Computed values

Crystal, Symmetry, Method, Remark, Density of electronic states g(E) within roughly 0.2 eV on either side of the Fermi level [states/eV per atom]
SrGe2, I41/amd, r2SCAN+D3(BJ), -, 0.350
Zn2In, Pmmn, AM05+SOC, -, 0.351
TaV2S5Se, P3m1, HSE06+D3(BJ), "doubtful: the cells may be in different spin or electronic states, so their differences needn't come from the stated change", 0.129
MoNiSn, P63/mmc, DFT (LDA), -, 1.251